First-principles data

## amorphous InGaZnO4 (cooled at 270 K/ps), Zn atom (bonded to 4 O; to 5 O without the defect; 3.89 Å from the defect) at an O vacancy (charge +2; the missing O was bonded to 1 In, 1 Ga and 1 Zn; nearest metals Zn at 1.7 Å, In at 2.1 Å, Ga at 2.9 Å, Zn at 3.2 Å and Zn at 3.5 Å)
HSE06 on r²SCAN geometries results
remark: such values missed their lab check; a learned potential made the glass; includes a lasting rearrangement of the glass
⁶⁷Zn quadrupole coupling constant (C_Q): -21.4 MHz

## α-quartz SiO2 [P3221], Fe on Si's site, charge +1, spin 3/2, about C2 symmetry
r²SCAN on HSE06 geometries results
total spin population on the Fe atoms: 2.39 electrons
total spin population on the O atoms: 0.56 electrons
total spin population on the Si atoms: 0.05 electrons